Calculations on triclinic Tl2GeOS2 [P-1, No. 2] with r²SCAN+rVV10 yield an enthalpy of formation of -0.79 eV per atom.